* Si2Se (Pmmn), orbitals: Se Si: r²SCAN+D4 calculated E$_{g}$ (freestanding monolayer) 0.12 eV
* Pb$_{3}$SrS$_{4}$ (#221): r²SCAN+rVV10 heat of formation -1.13 eV/atom
* LaAu11Zn (C2/m): DFT (r2SCAN) ρ 15.97 g/cm3, E$_{hull}$ (compound itself excluded from the hull) 16 meV per atom, cohesive energy (E$_{coh}$) 3.57 eV/atom, DOS at the Fermi level 0.27 per eV per atom
* orthorhombic SnSrO$_{3}$ (#62), (101)-oriented surface: DFT (r2SCAN) surface energy γ 1.33 J m⁻²